Simulation summary

r2SCAN+rVV10 gives MnRb2GeS4 in #70 an electron density of states mass of 0.71 m_e, an effective density of conduction states at 300 K of 1.5e+19 per cm³, a distance to the next conduction band of its spin of 0.08 eV, a hole mass of 21 m_e, a hole density of states mass of 10 m_e and an effective density of valence states at 300 K of 8.1e+20 per cm³. r2SCAN+rVV10 predicts that YCeGeCl2 in #156 has an electron density of states mass of 1.1 m_e, an effective density of conduction states at 300 K of 2.8e+19 per cm³, a distance to the next conduction band of its spin of 0.00 eV, a hole density of states mass of 20 m_e, an effective density of valence states at 300 K of 2.2e+21 per cm³ and a distance to the next valence band of its spin of 0.00 eV. DFT-r2SCAN predicts that BeYF5 in #15 has an electron density of states mass of 0.64 m_e, an effective density of conduction states at 300 K of 1.3e+19 per cm³, a distance to the next conduction band of 0.58 eV, a hole mass of 12 m_e, a hole density of states mass of 17 m_e and an effective density of valence states at 300 K of 1.8e+21 per cm³. DFT-r2SCAN predicts that MgSr3Ge2O8 in #164 has an electron density of states mass of 0.40 m_e, an effective density of conduction states at 300 K of 6.4e+18 per cm³, a distance to the next conduction band of 1.88 eV, a hole mass of 2.2 m_e, a hole density of states mass of 3.9 m_e and an effective density of valence states at 300 K of 1.9e+20 per cm³. r2SCAN+U gives K4MnMo3O12 in P-1 an electron density of states mass of 9.9 m_e, an effective density of conduction states at 300 K of 7.8e+20 per cm³, a distance to the next conduction band of its spin of 0.03 eV, a hole density of states mass of 20 m_e, an effective density of valence states at 300 K of 2.3e+21 per cm³ and a distance to the next valence band of its spin of 0.71 eV. DFT-r2SCAN predicts that LaSbO4 in #88 has an electron density of states mass of 0.50 m_e, an effective density of conduction states at 300 K of 8.8e+18 per cm³, a distance to the next conduction band of 1.57 eV, a hole mass of 8.0 m_e, a hole density of states mass of 17 m_e and an effective density of valence states at 300 K of 1.8e+21 per cm³. r2SCAN+rVV10 gives Fr(NH3)2NH2 in C2221 an electron density of states mass of 0.41 m_e, an effective density of conduction states at 300 K of 6.5e+18 per cm³, a distance to the next conduction band of 2.08 eV, a hole mass of 7.3 m_e, a hole density of states mass of 10 m_e and an effective density of valence states at 300 K of 8.2e+20 per cm³. r2SCAN+rVV10 gives C10H10N2O4 in #14 an electron density of states mass of 3.8 m_e, an effective density of conduction states at 300 K of 1.9e+20 per cm³, a distance to the next conduction band of 0.00 eV, a hole mass of 19 m_e, a hole density of states mass of 16 m_e and an effective density of valence states at 300 K of 1.6e+21 per cm³. r2SCAN+U gives RaCoS2O8 in #2 an electron density of states mass of 21 m_e, an effective density of conduction states at 300 K of 2.5e+21 per cm³, a distance to the next conduction band of its spin of 0.95 eV, a hole mass of 39 m_e, a hole density of states mass of 16 m_e and an effective density of valence states at 300 K of 1.5e+21 per cm³. r2SCAN+rVV10 gives Rb3Y2ScS6 in C2/m an electron density of states mass of 1.5 m_e, an effective density of conduction states at 300 K of 4.4e+19 per cm³, a distance to the next conduction band of 0.39 eV, a hole mass of 0.88 m_e, a hole density of states mass of 1.7 m_e and an effective density of valence states at 300 K of 5.7e+19 per cm³. DFT-r2SCAN predicts that Rb4Ca3F10 in I4/mmm has an electron density of states mass of 0.61 m_e, an effective density of conduction states at 300 K of 1.2e+19 per cm³, a distance to the next conduction band of 0.48 eV, a hole mass of 15 m_e, a hole density of states mass of 15 m_e and an effective density of valence states at 300 K of 1.5e+21 per cm³. r2SCAN+rVV10 predicts that MgGa2Br8 in C2/m has an electron density of states mass of 0.51 m_e, an effective density of conduction states at 300 K of 9.2e+18 per cm³, a distance to the next conduction band of 0.59 eV, a hole mass of 2.5 m_e, a hole density of states mass of 4.5 m_e and an effective density of valence states at 300 K of 2.4e+20 per cm³. DFT-r2SCAN gives Ra3NpO6 in C2/m an electron density of states mass of 23 m_e, an effective density of conduction states at 300 K of 2.8e+21 per cm³, a distance to the next conduction band of its spin of 0.00 eV, a hole density of states mass of 33 m_e, an effective density of valence states at 300 K of 4.7e+21 per cm³ and a distance to the next valence band of its spin of 0.51 eV. DFT-r2SCAN predicts that UVSe3 in Pnma has an electron density of states mass of 2.8 m_e, an effective density of conduction states at 300 K of 1.2e+20 per cm³, a distance to the next conduction band of its spin of 0.00 eV, a distance to the conduction bottom of the other spin of 0.86 eV, a hole mass of 2.1 m_e and a hole density of states mass of 2.4 m_e. r2SCAN+rVV10 gives Zn4MnTe4Se in I-4 an electron density of states mass of 0.52 m_e, an effective density of conduction states at 300 K of 9.5e+18 per cm³, a distance to the next conduction band of its spin of 0.11 eV, a hole mass of 0.80 m_e, a hole density of states mass of 1.8 m_e and an effective density of valence states at 300 K of 6e+19 per cm³. DFT-r2SCAN gives DyTb3N4 in #221 an electron density of states mass of 0.53 m_e, an effective density of conduction states at 300 K of 9.6e+18 per cm³, a distance to the next conduction band of 0.00 eV, a hole mass of 0.47 m_e, a hole density of states mass of 1.2 m_e and an effective density of valence states at 300 K of 3.2e+19 per cm³. r2SCAN+rVV10 gives CrCsGeTe3 in #11 an electron density of states mass of 1.1 m_e, an effective density of conduction states at 300 K of 3e+19 per cm³, a distance to the next conduction band of its spin of 0.13 eV, a distance to the conduction bottom of the other spin of 0.32 eV, a hole mass of 0.72 m_e and a hole density of states mass of 1.9 m_e. DFT-r2SCAN predicts that Cd3SiO5 in #129 has an electron density of states mass of 0.28 m_e, an effective density of conduction states at 300 K of 3.7e+18 per cm³, a distance to the next conduction band of 3.28 eV, a hole mass of 1.7 m_e, a hole density of states mass of 3.1 m_e and an effective density of valence states at 300 K of 1.4e+20 per cm³. DFT-r2SCAN gives IrZnAgF6 in #163 an electron density of states mass of 0.53 m_e, an effective density of conduction states at 300 K of 9.6e+18 per cm³, a distance to the next conduction band of 0.91 eV, a hole mass of 6.7 m_e, a hole density of states mass of 10 m_e and an effective density of valence states at 300 K of 8.1e+20 per cm³. DFT-r2SCAN gives HgCu2SiS4 in #31 an electron density of states mass of 0.22 m_e, an effective density of conduction states at 300 K of 2.6e+18 per cm³, a distance to the next conduction band of 0.49 eV, a hole mass of 1.1 m_e, a hole density of states mass of 1.5 m_e and an effective density of valence states at 300 K of 4.5e+19 per cm³. DFT-r2SCAN gives PtPdBa2O6 in #164 an electron density of states mass of 4.2 m_e, an effective density of conduction states at 300 K of 2.1e+20 per cm³, a distance to the next conduction band of 0.19 eV, a hole mass of 3.4 m_e, a hole density of states mass of 11 m_e and an effective density of valence states at 300 K of 8.9e+20 per cm³. r2SCAN+rVV10 predicts that NpRbCl4 in #15 has an electron density of states mass of 1.1 m_e, an effective density of conduction states at 300 K of 2.9e+19 per cm³, a distance to the next conduction band of its spin of 0.77 eV, a distance to the conduction bottom of the other spin of 1.09 eV, a hole mass of 0.93 m_e and a hole density of states mass of 4.0 m_e. r2SCAN+rVV10 predicts that RbFr2AsI6 in #225 has an electron density of states mass of 1.0 m_e, an effective density of conduction states at 300 K of 2.7e+19 per cm³, a distance to the next conduction band of 0.51 eV, a hole mass of 1.8 m_e, a hole density of states mass of 6.5 m_e and an effective density of valence states at 300 K of 4.1e+20 per cm³. r2SCAN+U gives Ni6OF11 in Amm2 an electron density of states mass of 4.9 m_e, an effective density of conduction states at 300 K of 2.8e+20 per cm³, a distance to the next conduction band of its spin of 2.78 eV, a hole mass of 3.2 m_e, a hole density of states mass of 5.9 m_e and an effective density of valence states at 300 K of 3.6e+20 per cm³.